Calculations on the etch step (*O)SiF3 + COF2(g) → *OCOF + SiF4(g) (COF2 breaking the last Si-O back bond; once the site has reacted with 1 HF) on a-SiO2 (4.1 F/nm²) (at the silicon atom originally bound to fluorine at 1.56, 1.57 and 1.57 Å and to oxygen at 1.61 Å, with the 1.61 Å bond being cleaved, 1.45 nm² slab model) with HSE06-D3(BJ)//r2SCAN+rVV10 (remark: one edge is a state of the slab's back; one patch of a glass that a learned potential made; one site of one small amorphous model; the surface is metastable, as it has a lower form) yield a calculated E_gap (thin slab, incl. surface states, before reaction) of 7.62 eV, a vacuum-aligned HOMO level of the starting slab of -9.85 eV, an energy of the lowest unoccupied state of the initial slab, referenced to vacuum of -2.23 eV, a calculated electronic gap of the thin product slab (surface states included, no gas-phase products present) of 7.57 eV, a position of the slab's highest occupied electronic level after the step and loss of any gaseous product (vacuum level set to zero) of -9.57 eV and a vacuum-aligned lowest unoccupied level of the product slab, free of gaseous products of -1.99 eV.

With r2SCAN+rVV10, we obtain for the etch step (*N)3Si(NH2) + H2O(g) → (*N)2Si(NH2)(OH) + *NH (H2O breaking the Si-N back bond) on β-Si3N4(10-10) with 4.5 NH2 and 4.5 NH per nm² (1.32 nm² cell) a calculated E_gap (thin slab, incl. surface states, before reaction) of 4.13 eV.

With HSE06-D3(BJ)//r2SCAN+rVV10, we obtain for the etch step (*Ge)(*GeH)GeF2 + HF(g) + H2O(g) → (*Ge)GeF3 + *GeH2 + H2O(g) (HF breaking the Ge-Ge chain bond, with H2O as the proton's relay; once the site has reacted with 1 HF) on Ge(110) with a single hydrogen atom chemisorbed on each first-layer germanium atom (lateral cell size: 1.36 nm²) (remark: its k-points omit Γ, so the gap may be too wide) a calculated E_gap (thin slab, incl. surface states, before reaction) of 2.41 eV, a vacuum-aligned HOMO level of the starting slab of -5.42 eV, an energy of the lowest unoccupied state of the initial slab, referenced to vacuum of -3.01 eV, a calculated band gap of the thin slab at the transition state, including surface states of 1.71 eV, a calculated electronic gap of the thin product slab (surface states included, no gas-phase products present) of 2.12 eV and a position of the slab's highest occupied electronic level after the step and loss of any gaseous product (vacuum level set to zero) of -5.64 eV.

Calculations on the etch step (*Si)GeH3 + *Si-H → *Si + *Si + GeH4(g) (GeH4 leaving, with a neighbour's H; once the site has reacted with 2 H2) on Si0.5Ge0.5(100)-(2×1), with one H on each dimer atom (at the Ge that starts bonded to H at 1.53, H at 1.53, H at 1.54 and Si at 2.39 Å, whose 2.39 Å bond breaks, 1.22 nm² cell) with r2SCAN+rVV10 (remark: its k-points omit Γ, so the gap may be too wide; may include the relief of strain in an etched pit; one random arrangement of the alloy) yield a calculated electronic gap of the thin product slab (surface states included, no gas-phase products present) of 0.71 eV.